r2SCAN+D3(BJ)-ATM gives rhombohedral MgAgCl3 in #148 (under biaxial strain of +3% in the (0001) plane) a long-wavelength refractive index n∞ averaged over polarisation directions of 1.813 and a refractive index difference ne − no of -0.075.
MACE-MPA-0 (machine-learned potential) gives trigonal CrTiSi2C4 in #156 a Voigt–Reuss–Hill shear modulus of 78.68 GPa, a Hill Young's modulus EH of 202.0 GPa, a single-crystal elastic constant C11 of 286.6 GPa, a single-crystal elastic constant C12 of 102.0 GPa, a single-crystal elastic constant C13 of 81.22 GPa and a single-crystal elastic constant C33 of 296.7 GPa.